Simulation summary

| Crystal | Symmetry | Case | Method | Result |
|---|---|---|---|---|
| TiS | P-6m2 | +2.4% biaxial strain in the (11-20) plane | HSE12 | D(E) averaged from about 0.2 eV below to about 0.2 eV above EF 0.072 states/eV per atom |
| YCr2AlO6 | R3, #146 | R3 atomic arrangement with 100% mixed pairs | PBEsol | net magnetization 0.60 μB per atom |
| YSi2 | P6/mmm, #191 | -1% uniaxial deformation along [0001] | SevenNet-l3i5 (machine-learned potential) | energy relative to the unstrained structure 0.678 meV atom⁻¹; stress along the uniaxial loading direction (positive for tension) -1.122 GPa |
| YbAu3B2 | P6/mmm, #191 | at the lattice parameters of YbRh3B2 | r²SCAN | mean NN distance 2.280 Å; average of the 4 shortest interatomic distances from the Au site 2.155 Å |
| CsNiRhCl6 | P-31m, #162 | - | r²SCAN | net magnetization 0.22 μB per atom |
| LuNi2Ge2 | I4/mmm, #139 | - | PBEsol | mean atomic volume 15.2 Å³ per atom |
| La2MoO2 | I4/mmm, #139 | - | r²SCAN | mean atomic volume 22.3 Å³ per atom |
| NpPt | Cmcm | +1% biaxial strain in the (001) plane | optB88-vdW | D(E) averaged from about 0.2 eV below to about 0.2 eV above EF 3.413 states/eV per atom; average band velocity magnitude at EF 1.156 10⁵ m/s; spin polarisation in the vicinity of the Fermi level 81.74 %; maximum atom-resolved spin moment 3.664 Bohr magnetons |